Simulation summary

Q: What does r2SCAN+rVV10 give for In4GeAs3 [I-42m]?
A: The net magnetic moment is 0.00 μB per atom.

Task: estimate the DFT-r2SCAN result for Ti₂HfN [Cmmm, #65].
Answer: net magnetic moment 0.00 μB per atom